Computed values

## interstitial C defect in the near-interface region of an Al₂O₃/4H-SiC(0001) stack, d = 3.1 Å into a-Al₂O₃, interface 1 (4H-SiC Si face, (0001)), 1Al+2O bonded at charge +2, 4Al bonded at charge -4
hybrid DFT (HSE06) results
remark: one site in one model; a metastable level; its depth differs with its charge; this method missed its lab check; includes rebonding
vertical level above valence band of 4H-SiC (charge +1 to 0): 3.32 eV
relaxation energy after the vertical transition (charge +1 to 0): 2.33 eV
mass-weighted displacement ΔQ between the charge states (+1/0): 9.0 amu^½ Å

## Si vacancy near the interface of SiO₂ on the polar faces of 4H-SiC (model 3), depth 3.2 Å in 4H-SiC from interface 1, Si-face (0001) 4H-SiC/SiO₂, 4-fold C-coordinated site
hybrid DFT (HSE06) results
remark: one site in one model; this method missed its lab check
vertical level above valence band of 4H-SiC (charge -2 to -3): 3.16 eV
relaxation energy after the vertical transition (charge -2 to -3): 0.36 eV
vertical level above valence band of 4H-SiC (charge -3 to -2): 2.44 eV
relaxation energy after the vertical transition (charge -3 to -2): 0.35 eV
mass-weighted displacement ΔQ between the charge states (-2/-3): 0.8 amu^½ Å